## NiCl₂* dissociation into NiCl* and Cl* on Si-terminated NiSi₂(111) with 15.6 preadsorbed Ni atoms per nm², surface cell area 1.15 nm²
optB88-vdW//rev-vdW-DF2 results
remark: this method puts whole depositions too far uphill
reaction energy with each species adsorbed separately: 0.31 eV

## an N dangling bond (backed by two Si) with added H near the interface of Si3N4 on the polar faces of GaN, 2.7 Å into the amorphous Si3N4 from interface 1, the Ga face, (0001), of GaN against Si3N4
hybrid DFT (HSE06) results
remark: one site in one model; shallow levels aren't counted; a lower structure may be missing; a form with H as a separate proton is probably lower
thermodynamically stable charge state for all Fermi levels in the GaN gap: 0.00 e